Simulation summary

r²SCAN on r²SCAN+rVV10 geometries gives a surface Ru atom (bonded to O and 9 Ru, and to B of the adsorbate; 1.1 Å below the adsorbate-free surface's top heavy atom) beside intact adsorbed BCl3 on 0.25 ML O(hcp)/Ru(0001)-(2×2) (adsorption density 0.99 nm⁻²) (remark: at best metastable, as a reacted form is lower) a Bader charge on Ru in the ground state of 0.14 e and a final-state partial charge on Ru from Bader analysis, including the charge of the core hole of -0.20 e.